Simulation summary

Pb3Mg3SSe5 (space group P3m1) | r²SCAN | hole effective mass m_h* harmonically averaged over directions: 0.280 m_0
Ne (space group Fm-3m) | LDA+SOC (remark: doubtful) | hole effective mass m_h* harmonically averaged over directions: 5.612 m_0
GaVO4 (space group C2/m), at the lattice parameters of GaNbO4 | GGA-PBEsol | hole effective mass m_h* harmonically averaged over directions: 2.459 m_0
Ag3P11 (space group Cm), at 4.5 GPa | revTPSS | hole effective mass m_h* harmonically averaged over directions: 0.323 m_0
AgCd2AlS4 (space group Ama2) | mTASK | hole effective mass m_h* harmonically averaged over directions: 0.846 m_0
CsHI2 (space group I4/mcm), -1% uniaxial strain along [100] | r²SCAN | hole effective mass m_h* harmonically averaged over directions: 1.135 m_0 | strain-induced change in total energy: 0.141 meV atom⁻¹ | uniaxial stress (tension positive): -0.106 GPa
Hf4TiSSe9 (space group Cm) | optB88-vdW (remark: doubtful: the gap is so narrow that the bands may be inverted) | hole effective mass m_h* harmonically averaged over directions: 0.233 m_0
PbMgF4 (space group Cmcm) | rev-vdW-DF2 (remark: doubtful) | hole effective mass m_h* harmonically averaged over directions: 1.741 m_0
CO2 phase I, at p = 2 GPa | r²SCAN+D3(BJ) (remark: doubtful: two programs disagree under rVV10) | hole effective mass m_h* harmonically averaged over directions: 3.653 m_0
CaSn2Se3 (space group P-3m1) | DFT-LDA (remark: doubtful: the gap is so narrow that the bands may be inverted) | hole effective mass m_h* harmonically averaged over directions: 0.149 m_0
C2H4N2Te2 (space group P2_1/c) | rVV10 (remark: doubtful) | hole effective mass m_h* harmonically averaged over directions: 0.933 m_0
BiNbO4 (space group I4_1/a) | GGA-PBEsol | hole effective mass m_h* harmonically averaged over directions: 1.258 m_0
C6H4BrNO2 (space group P1), at p = 2 GPa | PBEsol+D3(BJ) (remark: doubtful) | hole effective mass m_h* harmonically averaged over directions: 2.737 m_0
LiCdInSe3 (space group Cm), +3% biaxial strain in the (010) plane | r²SCAN (remark: doubtful) | hole effective mass m_h* harmonically averaged over directions: 0.478 m_0
Mg4TiSnO8 (space group P-1), (001) biaxial strain, ε = -1% | r²SCAN (remark: doubtful) | hole effective mass m_h* harmonically averaged over directions: 2.128 m_0
Cu2HgSiS4 (space group I-42m), at p = 4 GPa | OFR2 | hole effective mass m_h* harmonically averaged over directions: 0.437 m_0